[r2SCAN on r2SCAN+rVV10 geometries] a-InGaZnO4 with OH coverage of 6.9 nm⁻², C atom (bonded to 3 H and C; one of 3 alike) of intact adsorbed GaEt3, at a coverage of 0.86/nm² (remark: one small patch, and a learned potential made the glass; the surface is metastable, as it has a lower form): C Bader charge (ground state) = 0.01 e, final-state Bader charge of C, including the core-hole charge = -1.09 e, adsorbate Bader electron gain in the core-hole state (overstates charge transfer) = 0.08, initial-state ΔBE(C 1s) range across like atoms (max − min) = 0.11 eV
[r2SCAN on r2SCAN+rVV10 geometries] uncovered (111) face of CoSi2 with a terminal silicon–cobalt–silicon trilayer, C atom (bonded to 2 O and C) of intact adsorbed EtCOOH, at a coverage of 0.91/nm² (remark: at best metastable, as a reacted form is lower): C Bader charge (ground state) = 1.55 e, final-state Bader charge of C, including the core-hole charge = 0.33 e, adsorbate Bader electron gain in the core-hole state (overstates charge transfer) = 1.05
[r2SCAN on r2SCAN+rVV10 geometries] clean Si0.5Ge0.5(100)-p(2×2) with buckled dimers, C atom (bonded to 3 H and O) of intact adsorbed MeOH, at a coverage of 0.82/nm² (remark: one random arrangement of the alloy): C Bader charge (ground state) = 0.33 e
[r2SCAN on r2SCAN+rVV10 geometries] Ru(0001) surface with a 1/4 ML p(2×2) oxygen adlayer in hcp hollow sites, C atom (bonded to 3 H and Si; C-Si 1.86 Å; one of 4 alike) of intact adsorbed SiMe3(NHSiMe3), at a coverage of 0.99/nm² (remark: the hole is probably overscreened in this small cell): final-state Bader charge of C, including the core-hole charge = -1.40 e, adsorbate Bader electron gain in the core-hole state (overstates charge transfer) = 0.29
[r2SCAN on r2SCAN+rVV10 geometries] bare Al(111) surface, C atom (bonded to 3 H and Si; one of 3 alike) of intact adsorbed SiMe3(NMe2), at a coverage of 0.91/nm²: C Bader charge (ground state) = -0.76 e, initial-state ΔBE(C 1s) range across like atoms (max − min) = 0.23 eV
[r2SCAN on r2SCAN+rVV10 geometries] clean RuAl(110), C atom (bonded to 2 H, C and Al, and to Ru of the surface; C-C 1.53 Å, C-Al 2.20 Å, C-surface Ru 2.32 Å) of intact adsorbed AlEt3, at a coverage of 1.00/nm²: C Bader charge (ground state) = -0.42 e, final-state Bader charge of C, including the core-hole charge = -1.18 e, adsorbate Bader electron gain in the core-hole state (overstates charge transfer) = 0.63
[r2SCAN on r2SCAN+rVV10 geometries] bare Cu(111), C atom (bonded to 2 H and 2 C; one of 2 alike) of intact adsorbed BuOH, coverage 1.14 per nm² (remark: the hole is probably overscreened in this small cell): final-state Bader charge of C, including the core-hole charge = -1.07 e, adsorbate Bader electron gain in the core-hole state (overstates charge transfer) = 0.30
[r2SCAN on r2SCAN+rVV10 geometries] dried amorphous SiO2 surface with strained, exposed Si and a free OH density of 1.4 nm⁻², C atom (in C2H5; bonded to 3 H and C) of reacted AlEt3 (split into C4H10Al (on O) and C2H5 (on Si)), at a coverage of 0.69/nm² (remark: one small patch, and a learned potential made the glass; the surface is metastable, as it has a lower form; other products may be lower): C Bader charge (ground state) = 0.06 e, final-state Bader charge of C, including the core-hole charge = -1.08 e, adsorbate Bader electron gain in the core-hole state (overstates charge transfer) = 0.11
[r2SCAN on r2SCAN+rVV10 geometries] β-Si3N4(0001) with 6.0 NH2 and 6.0 NH per nm², C atom (bonded to H, O and 2 C; one of 4 alike) of intact adsorbed Ti(OiPr)4, coverage 0.67 per nm²: C Bader charge (ground state) = 0.58 e, final-state Bader charge of C, including the core-hole charge = -0.54 e, adsorbate Bader electron gain in the core-hole state (overstates charge transfer) = 0.08, initial-state ΔBE(C 1s) range across like atoms (max − min) = 0.21 eV
[r2SCAN] 4H-silicon carbide, point defect Hf_Si, 4H polytype, charge 0, on the Si site with 4 C at 1.88 to 1.89 Å, atom: C with 3 Si at 1.85 Å and 1 Hf at 2.09 Å, 2.1 Å from the defect: net Bader charge on C in the ground state = -2.57 e, Bader charge difference Δq of C (defective minus pristine crystal) = 0.16 e
[r2SCAN on r2SCAN+rVV10 geometries] bare Si(100), with buckled dimers (p(2×2)), C atom (bonded to 3 H and Al) of intact adsorbed AlMeCl2, coverage 0.85 per nm² (remark: at best metastable, as a reacted form is lower): C Bader charge (ground state) = -0.74 e, final-state Bader charge of C, including the core-hole charge = -1.36 e, adsorbate Bader electron gain in the core-hole state (overstates charge transfer) = 0.32
[r2SCAN on r2SCAN+rVV10 geometries] bare Mo(110) surface, C atom (bonded to 3 H and C; one of 3 alike) of intact adsorbed (2,4-dimethylpentadienyl)(ethylcyclopentadienyl)ruthenium, at a coverage of 0.89/nm² (remark: partly dissociated, with a bond stretched by over 18%; the hole is probably overscreened in this small cell; a charge-transfer final state, so the main line may lie higher): final-state Bader charge of C, including the core-hole charge = -1.14 e, adsorbate Bader electron gain in the core-hole state (overstates charge transfer) = 0.84
[r2SCAN on r2SCAN+rVV10 geometries] bare α-Al2O3(0001), C atom (in C5H7O2; bonded to O and 2 C; one of 2 alike) of reacted acetylacetone (enol) (split into C5H7O2 (on Al) and H (on O)), coverage 0.73 per nm² (remark: other products may be lower; less sure, as electrons probably drifted into a level that the hole pulls down): final-state Bader charge of C, including the core-hole charge = -0.36 e, adsorbate Bader electron gain in the core-hole state (overstates charge transfer) = 0.24
[r2SCAN] Rh (rhodium metal) (Fm-3m, #225), interstitial C at the coherent twin boundary on (111): Bader charge of C at the lowest-energy site in the fault = -0.60 e, nearest-neighbour distance of C at the lowest-energy site in the fault = 1.984 Å, Bader charge of C far from the fault = -0.59 e, nearest-neighbor distance of C far from the fault = 1.999 Å, relaxation volume far from the fault = 8.2 Å³
[r2SCAN on r2SCAN+rVV10 geometries] bare Ir(111) surface, C atom (in C2H6Si; bonded to 3 H and Si; one of 2 alike) of the adsorbed product of the step SiMe3* → SiMe2* + Me* (earlier: SiMe3(NMe2) dissociates at its bond to NMe2), at a coverage of 0.98/nm² (remark: the product may have lower forms): C Bader charge (ground state) = -0.68 e, final-state Bader charge of C, including the core-hole charge = -1.38 e, adsorbate Bader electron gain in the core-hole state (overstates charge transfer) = 0.73
[r2SCAN on r2SCAN+rVV10 geometries] gaseous (tert-butylimido)tris(ethylmethylamido)tantalum (Ta(NtBu)(NEtMe)3), C atom (bonded to 2 H, N and C; one of 3 alike), isolated molecule: C Bader charge (ground state) = 0.40 e, final-state Bader charge of C, including the core-hole charge = -0.73 e, initial-state ΔBE(C 1s) range across like atoms (max − min) = 0.11 eV
[r2SCAN on r2SCAN+rVV10 geometries] clean TiN(100), C atom (bonded to H, 2 C and Zr; one of 5 alike) of intact adsorbed ZrCp(NMe2)3, at a coverage of 0.86/nm² (remark: the hole is probably overscreened in this small cell; a charge-transfer final state, so the main line may lie higher): final-state Bader charge of C, including the core-hole charge = -1.29 e, adsorbate Bader electron gain in the core-hole state (overstates charge transfer) = 0.90
[r2SCAN on r2SCAN+rVV10 geometries] bare W(110), C atom (in C2H6N; bonded to 3 H and N; one of 2 alike) of the adsorbed product of the step Hf(NMe2)4 → Hf(NMe2)3* + NMe2*, coverage 0.88 per nm² (remark: the product may have lower forms): C Bader charge (ground state) = 0.37 e, final-state Bader charge of C, including the core-hole charge = -0.79 e, adsorbate Bader electron gain in the core-hole state (overstates charge transfer) = 0.59, initial-state ΔBE(C 1s) range across like atoms (max − min) = 0.20 eV
[r2SCAN on r2SCAN+rVV10 geometries] a-HfO2 with OH coverage of 6.7 nm⁻², C atom (bonded to 3 H and Al; 0.2 Å below the adsorbate-free surface's top heavy atom) of intact adsorbed AlMe2(OiPr), at a coverage of 0.84/nm² (remark: one small patch, and a learned potential made the glass): C Bader charge (ground state) = -0.73 e, final-state Bader charge of C, including the core-hole charge = -1.34 e, adsorbate Bader electron gain in the core-hole state (overstates charge transfer) = 0.11
[r2SCAN on r2SCAN+rVV10 geometries] gaseous (hexafluoroacetylacetonato)(vinyltrimethylsilane)copper (Cu(hfac)(vtms)), C atom (bonded to H, C, Si and Cu), isolated molecule: C Bader charge (ground state) = -0.81 e, final-state Bader charge of C, including the core-hole charge = -1.41 e
[r2SCAN on r2SCAN+rVV10 geometries] gaseous 1-methylcyclopentadiene (MeCpH), C atom (bonded to 3 H and C), isolated gas-phase molecule: C Bader charge (ground state) = 0.00 e, final-state Bader charge of C, including the core-hole charge = -1.11 e
[r2SCAN on r2SCAN+rVV10 geometries] gaseous bis(1-dimethylamino-2-methyl-2-propoxo)nickel (Ni(dmamp)2), C atom (bonded to 3 H and N; one of 4 alike), isolated gas-phase molecule: C Bader charge (ground state) = 0.28 e, final-state Bader charge of C, including the core-hole charge = -0.77 e
[r2SCAN on r2SCAN+rVV10 geometries] clean monoclinic ZrO2(-111) slab, C atom (in C4F4; bonded to 2 C and F) of reacted hexafluorobutadiene (split into C4F4 (on O and Zr) and 2 × F (on Zr)), at a coverage of 0.75/nm² (remark: other products may be lower): C Bader charge (ground state) = 0.38 e, final-state Bader charge of C, including the core-hole charge = -0.51 e, adsorbate Bader electron gain in the core-hole state (overstates charge transfer) = 0.36
[r2SCAN on r2SCAN+rVV10 geometries] bare NiAl(110), C atom (in CF2; bonded to 2 F, and to Ni of the surface) of reacted CF3 (split into CF2 (on Ni) and F (on Al)), coverage 1.08 per nm² (remark: other products may be lower): C Bader charge (ground state) = 1.19 e, final-state Bader charge of C, including the core-hole charge = 0.41 e, adsorbate Bader electron gain in the core-hole state (overstates charge transfer) = 1.21